Simulation summary

Task: estimate the MACE-MPA-0 (machine-learned potential) result for a S substitutional on N (S$_\text{N}$) (5-fold site) in Ta$_{4}$N$_{5}$ (space group I4/m, tetragonal) (1 out of 20).
Answer: substitution energy 1.5 eV

Q: What does PBE give for SnPtSe (space group P2$_{1}$3, cubic)?
A: The formation energy is -0.6 eV/atom.

Task: estimate the LDA result for a neutral N vacancy defect (v$_\text{N}$) (site 4 of 4) in α-Si$_{3}$N$_{4}$ (28-atom supercell, N-rich conditions) (remark: doubtful: it includes the strain energy of another functional's geometry).
Answer: formation energy E$_{f}$ 6.6 eV

Task: estimate the r2SCAN+rVV10 result for a 2D form of WNbS$_{2}$Te$_{2}$ (space group Cm, monoclinic) (1 layer thick) (remark: doubtful: it includes the strain energy of another functional's geometry).
Answer: formation energy -0.6 eV/atom

Q: What does PBE give for the (110) surface of B2 NiAl (space group Pm-3m) (10.2 Å film)?
A: The surface energy σ is 1.6 J/m².

Q: What does PBE give for L12 Cu$_{3}$Pt?
A: The a-axis length is 3.728 Å, the density is 12.37 g/cm^3, the nearest-neighbor distance averaged over all atoms is 2.636 Å and the mean nearest-neighbour (NN) distance of platinum for a coordination number of 12 is 2.636 Å.
When Cu3Pt (Pm-3m) is measured, a = 3.682 Å (ordered Cu3Au type).

Q: What does PBEsol give for a (010) surface slab of ZrSiN$_{2}$F$_{2}$ (≈7-Å-thick layer with the outermost F substituted by Br, indices in the ordered crystal's lattice basis)?
A: The electron affinity χ is 3.0 eV.

Q: What does PBEsol give for the (0 1 0) surface plane of ferroelectric NaNO$_{2}$ (8.1 Å thick film)?
A: The electron affinity χ is 4.4 eV.